{"compound": "CrCu3Se4", "space_group": "P-43m", "method": "PBEsol", "volume [Å³ per atom]": 21}